Computed values

| formula | symmetry | system | method | remark | result |
|---|---|---|---|---|---|
| orthorhombic FeRuSi₈ | Cmmm | - | r²SCAN | - | energy of formation -0.1 eV per atom |
| tetragonal AgBaNaPbSe₄ | I-4 | - | PBEsol | doubtful: the gap is so narrow that the bands may be inverted | mean electron mass 0.22 electron masses |
| orthorhombic Ga₃PSb₂ | Pmm2 | - | PBEsol | - | energy of formation -0.2 eV per atom |
| hexagonal AlBaSn | P-6m2 | - | PBEsol | without LO-TO splitting | top optical phonon 308 cm⁻¹ |
| ScRh2Cu | P4/mmm | - | BEEF-vdW | - | elastic constant C13 137.0 GPa; elastic constant C33 174.7 GPa; elastic constant C44 78.59 GPa; Poisson's ratio (Hill average) 0.343; longitudinal speed of sound in a polycrystal 5.014 km/s; transverse speed of sound in a polycrystal 2.453 km/s |
| Ti5SiMo2Ru4 | I4/mmm | - | SevenNet-0 (machine-learned potential) | - | bulk modulus 202 GPa |
| rhombohedral GaInO₄Zn | R3m | -2% (0001) biaxial strain | SevenNet-0 (machine-learned potential) | - | volume 12 Å³ per atom |
| SrNiAuZn2 | Cmcm | - | r²SCAN | - | lowest optical phonon at the zone centre (negative if imaginary) 51.44 cm⁻¹ |